Q: What does r2SCAN give for Ca2Pt2Ga3Ge [Cm]?
A: The permittivity at 633 nm (ε1) is -2.2 and the permittivity at 633 nm (ε2) is 16.

Task: estimate the r2SCAN result for SrPt2SnGe [P4/nmm].
Answer: permittivity at 633 nm (ε1) -8.6 and permittivity at 633 nm (ε2) 16